First-principles data

We ran r2SCAN meta-GGA on LaPd2O4 (I41/a) (remark: the magnetic order is undecided) and found that its largest atomic moment is 0.13 μB, its magnetisation is 0.06 T, its size of the spin polarisation at Fermi level is 27 % and its lead of parallel spins over the best other order is 4 meV per magnetic atom.

When ScNiAs (R3m) (no spin) is calculated with r2SCAN meta-GGA, the density is 6.23 g/cm³, the cohesive energy is 4.91 eV/atom and the states at Fermi level is 0.035 per eV per atom.

We ran r2SCAN meta-GGA on FeAsP (P2/m) and found that its formation energy is -0.24 eV/atom.

When Rh₂TeBr₅ (P1̄) (gap: HSE06, wavelength: 589, thickness: 500) is calculated with r2SCAN+D4 with independent particles and HSE06's gap, where absorption reaches 1 per μm (remark: by direct transitions alone, 0.19 eV above the indirect gap), the photon energy at which absorption reaches 1 per μm is 1.95 eV.

When Cs₂NaCrCl₆ (Fm3̄m) is calculated with r2SCAN+U, the magnetic moment is 0.00 μB/atom.

We ran r2SCAN meta-GGA on Pt₅AlP (P4/mmm) and found that its formation energy is -0.66 eV/atom.

We ran GGA-PBE on K2NaGaAs2 (Ibam) and found that its density is 3.13 g/cm³, its energy above competing phases is -55 meV/atom and its cohesive energy is 2.41 eV/atom. Measurements on it find a density of 3.25 g/cm³ (X-ray density).

We ran r2SCAN meta-GGA on CuCrSe₂ (P6₃mc) and found that its formation energy is -0.58 eV/atom.

When Ba₂NiPoO₆ (Fm3̄m) is calculated with r2SCAN+U, the largest atomic moment is 1.65 μB, the magnetisation is 0.00 T and the lead of parallel spins over the best other order is -78.4 meV per magnetic atom.

We ran PBEsol+DMFT at 600 K, paramagnetic on KDy₂NiO₅ (Pnma) (double counting: following, kelvin: 600) (remark: 4f levels left out; 4f moments left out) and found that its gap of the paramagnet by DMFT is 0.5 eV, its paramagnet's largest lasting local moment along one axis by DMFT is 1.0 μB and its largest instantaneous local moment along one axis by DMFT is 1.34 μB.

When LiInO₂ (I4₁/amd) is calculated with r2SCAN+rVV10, the volume is 10.7 Å³/atom.

We ran r2SCAN meta-GGA on MoAs₃ (P2₁/m) and found that its volume is 19.5 Å³/atom.

We ran HSE06 hybrid DFT on ordered CrSe₀.₇₅S₀.₂₅ (P2) and found that its calculated least direct gap is 1.78 eV.

We ran PET-MAD, in a cluster expansion on structures that the potential relaxed and DFT didn't on LuOs₂Si₂ (I4/mmm) (pair: Os Si) (remark: or higher) and found that its disordering temperature by a learned potential's cluster expansion is 4000 K and its temperature of full disorder by a learned potential's cluster expansion is 4000 K.

We ran r2SCAN+rVV10 on AgC4N3 (C2/c) and found that its density is 2.93 g/cm³, its energy above competing phases is 554 meV/atom and its cohesive energy is 5.51 eV/atom.

When Gd2CCl (R-3m) is calculated with r2SCAN meta-GGA, the shear modulus is 48 GPa and the Young's modulus is 118 GPa.